First-principles data

r²SCAN+rVV10 predicts that SiHCl3 adsorbed on p(2×2) asymmetric-dimer structure of clean Si(100) (simulation cell cross-section 1.18 nm²) has a change in the surface-normal dipole moment per cell on adsorption, positive if its positive end is on the vacuum side of 0.18 e Å, a shift in the adsorption energy due to zero-point vibrations of 0.01 eV and a ΔS_ads (harmonic, 250 °C, 1 bar) of -148 J/(mol K).
r²SCAN+rVV10 gives H2 adsorbed on amorphous SiO2 with 4.1 OH per nm², carrying the product of O-H* + Mo(PhEt)2 → O-Mo(PhEt)(PhEt·H)* (simulation cell cross-section 1.45 nm²) (remark: one patch of a glass that a learned potential made; the precursor's own reaction is doubtful; the slab has a lower form) a change in the surface-normal dipole moment per cell on adsorption, positive if its positive end is on the vacuum side of -0.01 e Å, a shift in the adsorption energy due to zero-point vibrations of 0.06 eV and a ΔS_ads (harmonic, 250 °C, 1 bar) of -73 J/(mol K).
r²SCAN+rVV10 gives acetylacetone (enol) adsorbed on clean W(110) (simulation cell cross-section 1.13 nm²) a change in the surface-normal dipole moment per cell on adsorption, positive if its positive end is on the vacuum side of 0.67 e Å, a work function change ΔΦ on adsorption of -1.08 eV, a shift in the adsorption energy due to zero-point vibrations of -0.06 eV and a ΔS_ads (harmonic, 250 °C, 1 bar) of -240 J/(mol K).
r²SCAN+rVV10 gives diethyl disulfide adsorbed on pristine (100) surface of TiN (simulation cell cross-section 1.16 nm²) a change in the surface-normal dipole moment per cell on adsorption, positive if its positive end is on the vacuum side of 0.22 e Å, a work function change ΔΦ on adsorption of -0.35 eV, a shift in the adsorption energy due to zero-point vibrations of 0.00 eV and a ΔS_ads (harmonic, 250 °C, 1 bar) of -175 J/(mol K).
r²SCAN+rVV10 gives methoxo(methyl)bis(methylcyclopentadienyl)hafnium adsorbed on amorphous Ta2O5 with 4.7 OH/nm² (simulation cell cross-section 1.27 nm²) (remark: one patch of a glass that a learned potential made; the adsorbed molecule has a nearly broken bond; the slab has a lower form) a change in the surface-normal dipole moment per cell on adsorption, positive if its positive end is on the vacuum side of 0.12 e Å, a shift in the adsorption energy due to zero-point vibrations of 0.16 eV and a ΔS_ads (harmonic, 250 °C, 1 bar) of -266 J/(mol K).
r²SCAN+rVV10 gives pinacolborane adsorbed on clean Ru(0001) (simulation cell cross-section 1.01 nm²) a change in the surface-normal dipole moment per cell on adsorption, positive if its positive end is on the vacuum side of -0.05 e Å, a work function change ΔΦ on adsorption of 0.08 eV, a shift in the adsorption energy due to zero-point vibrations of -0.07 eV and a ΔS_ads (harmonic, 250 °C, 1 bar) of -151 J/(mol K).
r²SCAN+rVV10 predicts that aniline adsorbed on disordered RuO2 layer on Ru(0001), with 3.8 OH per nm² (a model of ruthenium's native oxide) (1.57 nm² cell) (remark: one patch of a glass that a learned potential made) has a change in the surface-normal dipole moment per cell on adsorption, positive if its positive end is on the vacuum side of 0.57 e Å, a work function change ΔΦ on adsorption of -0.64 eV, a shift in the adsorption energy due to zero-point vibrations of 0.10 eV and a ΔS_ads (harmonic, 250 °C, 1 bar) of -195 J/(mol K).
r²SCAN+rVV10 predicts that dichlorobis(cyclopentadienyl)hafnium adsorbed on clean Cu(111) (simulation cell cross-section 0.88 nm²) has a change in the surface-normal dipole moment per cell on adsorption, positive if its positive end is on the vacuum side of 0.46 e Å, a work function change ΔΦ on adsorption of -0.94 eV, a shift in the adsorption energy due to zero-point vibrations of -0.01 eV and a ΔS_ads (harmonic, 250 °C, 1 bar) of -180 J/(mol K).
r²SCAN+rVV10 predicts that HfCl4 adsorbed on hydroxylated monoclinic HfO2(-111), with 2.3 terminal OH and 2.3 bridging OH per nm² (1.31 nm² cell) has a change in the surface-normal dipole moment per cell on adsorption, positive if its positive end is on the vacuum side of -0.54 e Å, a shift in the adsorption energy due to zero-point vibrations of 0.03 eV and a ΔS_ads (harmonic, 250 °C, 1 bar) of -188 J/(mol K).
r²SCAN+rVV10 predicts that (cyclopentadienyl)trimethoxohafnium adsorbed on a-Si3N4 with 4.3 NH2/nm² and 4.3 NH/nm² (simulation cell cross-section 1.16 nm²) (remark: one patch of a glass that a learned potential made; the slab has a lower form) has a change in the surface-normal dipole moment per cell on adsorption, positive if its positive end is on the vacuum side of 0.04 e Å, a shift in the adsorption energy due to zero-point vibrations of 0.12 eV and a ΔS_ads (harmonic, 250 °C, 1 bar) of -282 J/(mol K).
r²SCAN+rVV10 gives aniline adsorbed on amorphous Al2O3 with 7.2 OH/nm² (simulation cell cross-section 1.11 nm²) (remark: one patch of a glass that a learned potential made; the slab has a lower form) a change in the surface-normal dipole moment per cell on adsorption, positive if its positive end is on the vacuum side of 0.41 e Å, a shift in the adsorption energy due to zero-point vibrations of 0.09 eV and a ΔS_ads (harmonic, 250 °C, 1 bar) of -189 J/(mol K).
r²SCAN+rVV10 gives trichloro(cyclopentadienyl)hafnium adsorbed on bare Mo(110) (1.12 nm² cell) (remark: the adsorbed molecule has a nearly broken bond) a change in the surface-normal dipole moment per cell on adsorption, positive if its positive end is on the vacuum side of 0.52 e Å, a work function change ΔΦ on adsorption of -0.88 eV, a shift in the adsorption energy due to zero-point vibrations of -0.01 eV and a ΔS_ads (harmonic, 250 °C, 1 bar) of -204 J/(mol K).